crystal & symmetry & system & method & result \\
\hline
BaScSn & P4/nmm, no. 129 & (100) facet, 12.4 Å thin film & r²SCAN & surface formation energy 0.8 J/m² \\
kesterite Cu2ZnSnSe4 & I-4, no. 82 & arsenic dopant on a tin site (As_Sn), sublattice concentration 1/5 & PBEsol & substitution energy E_sub 1.4 eV \\